Computed values

compound & symmetry & system & theory & remark & maximum long-time d-shell magnetic moment in the paramagnetic phase [Bohr magnetons] & largest instantaneous d-electron local moment [Bohr magnetons] \\
\hline
tetragonal Fe$_{5}$Pt$_{2}$PdNi$_{2}$ & P4/mmm, no. 123 & cobalt substitutional on platinum, x_Co = 25% & PBEsol+DMFT & - & 2.618 & 2.813 \\
Fe3Ge & Fm-3m & Si substituting for Ge, 1 in 8 & PBEsol+DMFT & - & 2.431 & 2.665 \\
rhombohedral BaNi$_{4}$O$_{8}$ & R-3m, no. 166 & sulfur substitutional on nickel (site 1 of 2), substituted fraction x = 1/8 & PBEsol+DMFT & - & 1.638 & 1.749 \\
pyrite-type FeF$_{2}$ & - & - & PBEsol+DMFT & - & 3.922 & 3.932 \\
monoclinic Ba$_{2}$CuP$_{2}$O$_{8}$ & C2/m, no. 12 & (001) slab, 6.6 Å slab & PBEsol+DMFT & not the ground state & 0.859 & 0.939 \\
orthorhombic CoPTe & Pmn2$_{1}$, no. 31 & - & PBEsol+DMFT & - & 0.049 & 1.323 \\
Hf3CrAl3Ge2 & P31m & neutral Hf interstitial, 27-atom cell & PBEsol+DMFT & - & 0.742 & 2.076 \\
monoclinic MoAl$_{5}$ & C2/c, no. 15 & - & PBEsol+DMFT & - & 0.074 & 1.726 \\